ZrCo2BSi in I4mm by GGA-PBEsol -> incompressibility 224 GPa
MgZnCdSe2Te in Cm by PET-OMAD-S (machine-learned potential) -> incompressibility 47 GPa
ordered Ba0.75Sr0.25PtNi in Pmm2 by MACE-MPA-0 (machine-learned potential) -> incompressibility 80 GPa
LaAgGa2Al in I-4m2 by PET-OMat-S (machine-learned potential) -> incompressibility 74 GPa
Rb4H4TeSSe2 in Cm by PET-OMat-S+D3(BJ) (machine-learned potential) -> incompressibility 12 GPa
Li2CdBr4 in P-42m by MACE-MPA-0 (machine-learned potential) -> incompressibility 12 GPa
ScZn2Al in P4/mmm by GGA-PBEsol -> incompressibility 88 GPa
Sc2GaN3 in P2_1/m by GGA-PBEsol -> incompressibility 213 GPa
Ga2AlNSb2 in Imm2 by PET-OMat-S (machine-learned potential) -> incompressibility 67 GPa
CaThF6 in Fm-3m by HISS -> incompressibility 54 GPa
Ga2AlPSb2 in P3m1 by GGA-PBEsol -> incompressibility 61 GPa
ordered InSi0.5Ge0.5S3 in Cm by r2SCAN+D3(BJ) -> incompressibility 33 GPa
Mg2ZnCd3Se4Te2 in Cm by PET-OMAD-S (machine-learned potential) -> incompressibility 46 GPa
Zr4AgCu in P4/mmm by HSE -> incompressibility 107 GPa
Mg6AlGe in P4/mmm by PET-OMat-S (machine-learned potential) -> incompressibility 41 GPa
Te5Se in P1 by PET-OMAD-S (machine-learned potential) -> incompressibility 27 GPa
CsNa2As in Fm-3m by SOGGA -> incompressibility 22 GPa
SnSi6C in P3m1 by PET-MAD-S 1.6 (machine-learned potential) -> incompressibility 88 GPa
IrNi2GaB in P4/mmm by PET-OMat-S (machine-learned potential) -> incompressibility 194 GPa
CsSbTe2 in R3m by GGA-PBEsol -> incompressibility 28 GPa
Mo4Ir3Rh in I4/mmm by PET-OMAD-S (machine-learned potential) -> incompressibility 288 GPa
ordered Sn0.5Ge0.25Si0.25O2 in Imm2 by GGA-PBEsol -> incompressibility 208 GPa
LaSbO4 in Cmmm by DFT-LDA -> incompressibility 159 GPa
YScB4 in Pmmm, superlattice with 1/1 periodicity by GGA-PBEsol -> incompressibility 184 GPa
MgZr3 in Pmmn by GGA-PBEsol -> incompressibility 85 GPa
AlTiPt6 in P4/mmm by SevenNet-0 (machine-learned potential) -> incompressibility 215 GPa
ZrRhPdAl in F-43m by GGA-PBEsol -> incompressibility 180 GPa
Pb4MgSe2Te3 in R3m by MACE-MPA-0 (machine-learned potential) -> incompressibility 41 GPa
Mg2SiGe2 in Cm by PET-OMat-S (machine-learned potential) (remark: doubtful: it relaxed to a cell whose proportions differ from the given one's by over 8%) -> incompressibility 50 GPa
Mg3ZnSe2Te2 in Amm2 by PET-OMAD-S (machine-learned potential) -> incompressibility 42 GPa
Mo2IrRh in P4/mmm by GGA-PBEsol -> incompressibility 319 GPa
Cs2SeN2 in R-3m by PET-MAD-S 1.6+D3(BJ) (machine-learned potential) -> incompressibility 15 GPa